r2SCAN+SOC predicts that the (10-10) surface plane of Sc6WSb2 (scandium tungsten antimonide) (P-62m, #189) (6.5 Å thick film) has a work function of 3.17 eV.

DFT-HSE06 predicts that the (110) surface of Fe5Co4Pd (P4/m) (9.0 Å film) has a D(E) averaged from about 0.2 eV below to about 0.2 eV above E_F of 0.211 states/eV per atom, a spin polarization near E_F of -5.56 % and a maximum site-projected spin moment of 3.518 μ_B.

DFT-r2SCAN gives Ba substituting for Cs in Cs2PtI6 (Fm-3m) (12.5% Ba) a unit-cell parameter a of 11.44 Å, a mean dopant-site bond length (CN = 12) of 3.906 Å and a ΔV/V (per-atom volumes) of -3.209 %.

DFT-HSE06 gives the Na_{Ge} defect in beta-molybdenum digermanide (1 of 18 replaced) a D(E) averaged from about 0.4 eV below to about 0.4 eV above E_F of 0.317 states/eV per atom.

HSEsol predicts that the Rh-Sn compound Rh8Sn (I4/mmm, #139) has a computed band gap of 0.00 eV.

DFT-r2SCAN predicts that the Zn_{Ni} defect (5-fold site) in TiNi2Si3 (titanium nickel silicide) (I4/mmm, #139) (1 of 16 replaced) has a unit-cell parameter a of 3.726 Å, a unit cell dimension c of 23.18 Å, a mean dopant-site bond length (CN = 5) of 2.317 Å and a ΔV/V (per-atom volumes) of 0.930 %.

DFT-PBEsol gives the neutral V_{S} defect in chalcopyrite-type silver iron sulfide (40-atom host supercell) a total magnetization of the cell of 0.000 μ_B and a maximum site-projected spin moment of 2.932 μ_B.

DFT-HSE06 predicts that the (001) surface plane of Mg-Zn-Al compound Mg3ZnAl (C2/m, #12) (8.3 Å thick film) has a computed band gap of 0.00 eV.

DFT-PBEsol gives BaEuTi2O5 (barium europium titanium oxide) (I4mm, #107) a heat of formation of -3.00 eV per atom.

r2SCAN+SOC predicts that the Ti_{Sc} defect (8-fold site) in Sc-Ir-Co-Ni compound Sc4IrCoNi2 (R-3m, #166) (1 of 16 replaced) has a D(E) averaged from about 0.4 eV below to about 0.4 eV above E_F of 0.631 states/eV per atom.

r2SCAN+D3(BJ)-ATM gives PdSi7O16 (P1, #1) (far configuration) a total magnetization of the cell of 4 μ_B and a maximum site-projected spin moment of 0.775 μ_B.

DFT-PBEsol predicts that Mg2PdSn2 (I41/amd) has a D(E) averaged from about 0.2 eV below to about 0.2 eV above E_F of 0.248 states/eV per atom.

DFT-r2SCAN predicts that the (110) surface plane of Cu-Au-Sn compound CuAuSn (F-43m, #216) (8.6 Å thick film) has an average nearest-neighbor distance of 2.608 Å, a slab thickness d between the centres of the outermost atoms of 6.608 Å and a shortest interatomic distance of 2.594 Å.

DFT (LDA) gives the neutral V_{S} defect (site 1 of 2) in Sn2SSe3 (P3m1, #156) (36-atom supercell, referenced to the pure elements) (remark: doubtful: it includes the strain energy of another functional's geometry) a ΔE_f of 1.60 eV.

DFT-HSE06 predicts that the Ba_{Sr} defect (10-fold site) in strontium oxychloride (Sr4OCl6) (P63mc, #186) (1 of 16 replaced) has a computed largest gap near E_F of 5.989 eV and a computed energy separation between the highest filled and lowest empty states of 5.989 eV.

DFT-HSE06 gives Sn substituting for In (next to 3 Cu, 3 In and 8 Ni) in Ni5Cu3In4 (P3m1) (1 in 12) (remark: doubtful: it includes the strain energy of another functional's geometry) a substitution energy of -0.15 eV.

MACE-MPA-0+D3(BJ) (machine-learned potential) gives the (10-10) surface of MgCd3Zn2S6 (P31m) (17.9 Å film) a surface energy of 0.49 J m-2.

DFT (LDA) predicts that As substituting for P (site 1 of 4) in HgGa4P4Se (Cm) (1 in 12) has a computed largest gap near E_F of 0.560 eV and a computed energy separation between the highest filled and lowest empty states of 0.560 eV.

PET-OMat-S (machine-learned potential) gives the Au-Cu-In-Sn compound Au2Cu3InSn6 (P-3m1, #164) (remark: without LO-TO splitting) a maximum zone-center phonon frequency (no LO-TO splitting) of 193 1/cm.

DFT-HSE06 predicts that the (10-10) surface of LiSnS2 (R-3m) (5.4 Å film) has a computed band gap of 0.00 eV.

DFT-HSE06 gives vanadium substituting for Si in wurtzite-derived zinc silicon nitride (1 of 8 replaced) a unit-cell parameter a of 5.291 Å, a unit-cell parameter b of 6.274 Å, a unit cell dimension c of 5.044 Å, a mean dopant-site bond length (CN = 4) of 1.860 Å and a ΔV/V (per-atom volumes) of 1.634 %.

MACE-MPA-0 (machine-learned potential) predicts that the (100) surface of Ba3Pd4Zn4 (I-43m) (7.9 Å film) has a surface energy of 0.75 J m-2.

DFT (LDA) predicts that the (100) surface plane of Nb-Rh-Ni compound NbRhNi (Amm2, #38) (17.3 Å thick film) has a work function of 4.76 eV.

DFT-r2SCAN predicts that the Ti-Nb-V compound TiNbV (P4/nmm, #129) has an atomic volume of 16.2 Å^3/atom.

DFT-HSE06 predicts that the Mo_{Pb} defect (3-fold site) in tetragonal lead(II,IV) oxide (1 of 12 replaced) (remark: doubtful: it includes the strain energy of another functional's geometry) has a substitution energy of -3.21 eV.

r2SCAN+D3(BJ) predicts that the (11-20) surface plane of Ti3VAl2N2 (titanium vanadium aluminum nitride) (P3m1, #156) (7.3 Å thick film) has a work function of 3.40 eV.

r2SCAN+rVV10 predicts that Ni substituting for Ru in YRuP (P-62m) (1 in 9) has a substitution energy of 0.47 eV.

rVV10 predicts that an isolated sheet of BiNO4 (Aem2, #39) (2L) has an EA of 5.52 eV.

DFT-r2SCAN gives LiNbO3-type ZnSnO3 (R3c) a CBM effective mass of 0.22 m₀.

DFT-PBEsol predicts that the (11-20) surface plane of In3GaN4 (indium gallium nitride) (R-3m, #166) (8.0 Å thick film) has a surface energy of 1.63 J m-2.

DFT-HSE06 predicts that the neutral Ga_{Pd} defect (site 2 of 3) in Ba2Pd4GaSb3 (barium palladium gallium antimonide) (P-4m2, #115) (30-atom host supercell) has a D(E) averaged from about 0.4 eV below to about 0.4 eV above E_F of 0.395 states/eV per atom.

DFT-HSE06 predicts that Sr2Zn2GeSn(11-20) (P-6m2, #187) (8.9 Å thick film) (remark: doubtful: this k-mesh is coarse for a metal) has an E_vac − E_VBM of 3.66 eV.